First-principles data

We ran DFT-PBEsol on a neutral gallium-site vacancy (5-fold site) in Al4 Ba2 Ga3 Mg1 (P-4m2) (30 atoms per supercell) and found that its density of states within about 0.4 eV of the Fermi level is 0.365 states/eV per atom. We ran DFT-HSE06 on Sb substituting for Mo in MoAl5 (C2/c) (1 in 6) and found that its density of states within about 0.4 eV of the Fermi level is 0.303 states/eV per atom. We ran DFT-PBEsol on a neutral molybdenum-site vacancy in filled β-Mn-type Mo<sub>3</sub>Ni<sub>2</sub>N (24 atoms per supercell) and found that its density of states within about 0.4 eV of the Fermi level is 0.785 states/eV per atom. When Au2 Mn2 N1 Ni4 (I4/mmm) is calculated with PBEsol+SOC (remark: not the ground state), the density of states within about 0.4 eV of the Fermi level is 0.673 states/eV per atom, the largest spin moment on one atom is 3.293 μB and the largest orbital moment on one atom, in size is 0.037 μB. When V2B3 (Cmcm) is calculated with TM, the density of states within about 0.4 eV of the Fermi level is 0.394 states/eV per atom. We ran TASK on L12 PdCu<sub>3</sub> and found that its density of states within about 0.4 eV of the Fermi level is 0.320 states/eV per atom. When Cd substituting for Bi in Pd3Bi2MnO8 (P-1) (1 in 4) is calculated with DFT-r2SCAN, the density of states within about 0.4 eV of the Fermi level is 0.081 states/eV per atom, the spin polarisation near the Fermi level is 1.26 %, the net spin moment of the cell is 5.862 μB and the largest spin moment on one atom is 2.663 μB. We ran DFT-r2SCAN on Mo1 Pt3 (I4/mmm) and found that its density of states within about 0.4 eV of the Fermi level is 0.743 states/eV per atom. We ran DFT-HSE06 on an iridium atom occupying a platinum lattice site in fluorite-type PtSn<sub>2</sub> (on 1 of 8 sublattice sites) (remark: doubtful) and found that its density of states within about 0.4 eV of the Fermi level is 0.240 states/eV per atom. When Rh6 V1 Zr1 (P4/mmm) is calculated with HISS, the density of states within about 0.4 eV of the Fermi level is 0.442 states/eV per atom. We ran DFT-HSE06 on Al2 B2 Mn3 (Cmmm) and found that its density of states within about 0.4 eV of the Fermi level is 0.227 states/eV per atom, its spin polarisation near the Fermi level is -20.14 % and its largest spin moment on one atom is 3.141 μB. When Sr3Ti2AlO9 (P-3m1) is calculated with r²SCAN+rVV10, the density of states within about 0.4 eV of the Fermi level is 0.367 states/eV per atom. We ran BEEF-vdW on a neutral Mg vacancy (next to 4 In and 6 Mg) in Mg7In2Ga (P3m1) (70-atom cell) and found that its density of states within about 0.4 eV of the Fermi level is 0.380 states/eV per atom. When BaRuO3 (P63mc) is calculated with LAK (remark: doubtful: the cells may be in different spin or electronic states, so their differences needn't come from the stated change), the density of states within about 0.4 eV of the Fermi level is 0.587 states/eV per atom. When a gallium atom occupying an aluminum lattice site (next to 8 Al and 4 Nb) in Al5 Nb1 Ti2 (I4/mmm) (on 1 of 25 sublattice sites) is calculated with DFT-PBEsol, the density of states within about 0.4 eV of the Fermi level is 0.603 states/eV per atom. When a neutral W vacancy in Ti5WRu4 (P4/mmm) (40-atom cell) is calculated with DFT-HSE06, the density of states within about 0.4 eV of the Fermi level is 0.329 states/eV per atom. When a calcium atom occupying a niobium lattice site in Nb<sub>2</sub>AlC MAX phase (on 1 of 16 sublattice sites) is calculated with DFT-r2SCAN, the density of states within about 0.4 eV of the Fermi level is 0.341 states/eV per atom. We ran rVV10 on Al6 Os1 Re1 U4 (P-3m1) and found that its density of states within about 0.4 eV of the Fermi level is 1.517 states/eV per atom, its spin polarisation near the Fermi level is 40.18 % and its largest spin moment on one atom is 1.828 μB. We ran revTPSS on TiIr2 (Fd-3m) and found that its density of states within about 0.4 eV of the Fermi level is 1.234 states/eV per atom. When Cs1 O4 Os1 Rb2 (I-4m2) is calculated with DFT-PBEsol, the density of states within about 0.4 eV of the Fermi level is 0.443 states/eV per atom, the spin polarisation near the Fermi level is 63.93 % and the largest spin moment on one atom is 0.423 μB. When a neutral Pt vacancy (site 2 of 3) in Pt5Cu3 (R-3m) (32-atom cell) is calculated with DFT-HSE06, the density of states within about 0.4 eV of the Fermi level is 0.444 states/eV per atom. We ran DFT-PBEsol on a silver atom occupying a palladium lattice site in Ga2 La1 Pd1 Rh1 (I-4m2) (on 1 of 5 sublattice sites) and found that its density of states within about 0.4 eV of the Fermi level is 0.641 states/eV per atom. We ran DFT-HSE06 on Bi1 Pd2 (P-62m) and found that its density of states within about 0.4 eV of the Fermi level is 0.405 states/eV per atom. We ran HSE12s on a neutral Sc vacancy (8-fold site) in Sc4PdAg3 (P4/mmm) (32-atom cell) and found that its density of states within about 0.4 eV of the Fermi level is 0.624 states/eV per atom.